## LiAsO3 (C2/c, no. 15), (1 0 0) slab, terminated by a half layer of Li, with O beneath, from the bulk band edges
DFT-r2SCAN results
E_vac − E_CBM: 2.8 eV